Calculated properties

Calculations on the (0 0 1) face of monoclinic GeSiO₄ [C2, #5] (film 12.7 angstroms in thickness) with DFT (r2SCAN) yield a valence band maximum below the vacuum level of 8.36 eV.
With PBE+D3(BJ), we obtain for a sheet of tolbachite (CuCl2) [C2/m] (2 layers) a valence band maximum below the vacuum level of 6.60 eV.
Calculations on a sheet of GeBi2Te4 [R-3m] (2 layers) with DFT (LDA) yield a valence band maximum below the vacuum level of 5.13 eV.
With LAK, we obtain for an ultrathin sheet of Al₆Te₃Se₂S (remark: doubtful) a valence band maximum below the vacuum level of 5.38 eV.
When CsBr (Pm-3m) is measured, the ionisation energy is 7.29 eV (photoelectric threshold). Calculations on the (0 0 1) face of rock salt CsBr (film 14.4 angstroms in thickness) with DFT (r2SCAN) yield a valence band maximum below the vacuum level of 5.92 eV.
Calculations on the (112̄0) face of trigonal In₂CS [P3m1, #156] (film 3.8 angstroms in thickness) with rSCAN yield a valence band maximum below the vacuum level of 5.31 eV.
Calculations on an ultrathin sheet of hexagonal WSeTe [P6₃mc, #186] (1 ML) with r²SCAN+rVV10 (remark: doubtful) yield a valence band maximum below the vacuum level of 4.75 eV.
With DFT-PBEsol, we obtain for a slab cut parallel to the (101̄0) plane of ZnS (~13 Å thick, outermost S replaced by Se) a valence band maximum below the vacuum level of 5.61 eV.
Calculations on an ultrathin sheet of monoclinic MoPtS₃Se [Pm, #6] (number of layers: 2) with r²SCAN+rVV10 (remark: doubtful) yield a valence band maximum below the vacuum level of 5.91 eV.
With DFT-PBE, we obtain for the (0 1 0) face of orthorhombic InGa₂Sb₃ [Imm2, #44] (film 6.7 angstroms in thickness) a valence band maximum below the vacuum level of 4.58 eV.
Calculations on the (0 1 0) face of rhombohedral Pb₄SnSe₅ [R3̄m, #166] (film 8.6 angstroms in thickness) with LAK yield a valence band maximum below the vacuum level of 4.57 eV.
In the lab, SnO2 (P42/mnm) shows an ionisation energy of 7.9 eV (valence band maximum relative to vacuum). With HSE06@PBE, we obtain for the (0 0 1) face of alpha-PbO2-type SnO₂ [Pbcn, #60] (film 13.1 angstroms in thickness) a valence band maximum below the vacuum level of 8.56 eV.
Calculations on the (10-10) surface of Mg2CdZn3O6 [P31m] (14.9 Å film) with DFT (r2SCAN) yield a valence band maximum below the vacuum level of 5.89 eV.
With DFT-PBEsol, we obtain for the (0 0 1) face of cubic ScGaN₂ [Fd3̄m, #227] (film 8.7 angstroms in thickness) a valence band maximum below the vacuum level of 4.28 eV.
With DFT-PBE, we obtain for the (0 0 1) face of monoclinic HfTiO₄ [P2₁/c, #14] (film 5.2 angstroms in thickness) a valence band maximum below the vacuum level of 6.70 eV.
Calculations on the (0 1 0) face of monoclinic InGaAs₂ [Cm, #8] (film 4.2 angstroms in thickness) with DFT-PBE yield a valence band maximum below the vacuum level of 5.17 eV.
With HSE06@PBE, we obtain for an ultrathin sheet of monoclinic WMoS₂Se₂ [Pm, #6] (number of layers: 2) (remark: doubtful) a valence band maximum below the vacuum level of 4.57 eV.
Calculations on a sheet of In4TeSeS2 with PBE+D3(BJ) (remark: doubtful) yield a valence band maximum below the vacuum level of 5.84 eV.
With DFT-PBE, we obtain for the (112̄0) face of trigonal YScInN₃ [P3m1, #156] (film 10.1 angstroms in thickness) a valence band maximum below the vacuum level of 3.67 eV.
Calculations on the (110) surface of chalcopyrite CuAlS2 [I-42d] (7.5 Å film) with PBE+D3 yield a valence band maximum below the vacuum level of 5.52 eV.
Calculations on an ultrathin sheet of beta-MgCl₂ (number of layers: 3) with PBE0@PBE yield a valence band maximum below the vacuum level of 9.48 eV.
With DFT-PBE, we obtain for the (112̄0) face of trigonal InGaNAs [P3m1, #156] (film 7.5 angstroms in thickness) a valence band maximum below the vacuum level of 5.06 eV.
Calculations on a sheet of Si3AsP2 with DFT (LDA) (remark: doubtful) yield a valence band maximum below the vacuum level of 5.83 eV.
Calculations on the (0 1 0) face of monoclinic In₃Ga₂As₅ [Cm, #8] (film 8.5 angstroms in thickness) with DFT-PBE yield a valence band maximum below the vacuum level of 4.92 eV.